Simulation summary

orthorhombic Ca3SiO (Imma)
functional: HSE06 + SOC
undoped electrical conductivity over relaxation time at 300 K: 2e-05 ×10¹⁸ per Ω m s
undoped electrical conductivity over relaxation time at 600 K: 0.019 ×10¹⁸ per Ω m s
undoped electrical conductivity over relaxation time at 900 K: 0.23 ×10¹⁸ per Ω m s

kesterite Cu2BeSnSe4
functional: HSE06 + SOC
undoped electrical conductivity over relaxation time at 600 K: 8e-05 ×10¹⁸ per Ω m s
undoped electrical conductivity over relaxation time at 900 K: 0.0062 ×10¹⁸ per Ω m s